When CMn2 (#58) (FM configuration) is calculated with LDA, the density of states N(E) averaged over approximately E_F ± 0.4 eV is 1.279 states/eV per atom and the maximum site-projected spin moment is 0.000 μB.
When Ge3N8Si3 (#146) ((0001)-plane biaxial strain: +1.5%) is calculated with HSE06, the theoretical bandgap energy is 4.2 eV.
When RaMnTeO6 (P312) (at 2 GPa) is calculated with PBEsol, the m_h* (harmonic average over directions) is 2.965 m_e, the maximum site-projected spin moment is 2.666 μB, the E_MAE (easy axis > 0) is -0.007 meV atom⁻¹, the uniaxial magnetocrystalline anisotropy constant K_u (positive for easy axis) is -0.081 MJ/m³ and the m_L (most magnetic element) is -0.025 μB.
When AuInMg2S4 (#42) is calculated with PET-OMAD-S (machine-learned potential), the volume is 23 Å³ per atom.
We ran HSE06 on double perovskite AlNbO6Sr2 (ε_[111] = +1.2%, uniaxial) (remark: doubtful) and found that its m_h* (harmonic average over directions) is 1.120 m_e.
When B3CsS5 (#1) is calculated with HSE06, the theoretical direct band gap is 3.576 eV.
When C4HfNZr7 (#160) is calculated with HSE06, the density of states N(E) averaged over approximately E_F ± 0.4 eV is 0.267 states/eV per atom.
When Ba2UZnO6 (Fm-3m) (+4.5% biaxial strain in the (001) plane, other dimensions held) is calculated with r2SCAN, the theoretical direct band gap is 1.966 eV.